Computed values

| Formula | Symmetry | System | Method | Remark | Result |
|---|---|---|---|---|---|
| HfGeO4 | Cmmm | +2% biaxial strain in the (001) plane, other dimensions held | DFT (LDA) | - | direction-averaged hole mass mh (harmonic mean) 1.710 m_e; E_strained − E_unstrained 12.70 meV per atom; mean in-plane stress (negative in compression) 9.518 GPa |
| indium nitride (InN) | - | applied [0001]–[11̄00] shear of +1.2% | GFN1-xTB (tight binding) | - | E_strained − E_unstrained 0.179 meV per atom; shear stress 0.276 GPa |
| ScYO3 | R3c | - | WC | doubtful | direction-averaged hole mass mh (harmonic mean) 4.593 m_e |
| ScInO3 | R3c | -4.5% biaxial strain in the (0001) plane, other dimensions held | optB88-vdW | - | calculated band gap 3.3 eV |
| InAl₂As₂Bi | P3m1 | in the InAl₂As₂Sb lattice | HSE06+D3(BJ) | - | calculated band gap 0.0 eV |
| SrPbAsI | R3m | - | rev-vdW-DF2 | - | enthalpy of formation -1.1 eV/atom |
| CuAu-ordered InGaSb2 | P-4m2 | - | DFT-PBE | - | a 4.537 Å; unit-cell edge length c 6.459 Å; crystallographic density Dx 5.346 g cm⁻³; mean nearest-neighbour distance 2.754 Å |
| In₄Se₃S | P3m1 | - | PET-OMat-S+D3(BJ) (machine-learned potential) | - | enthalpy of formation -0.5 eV/atom |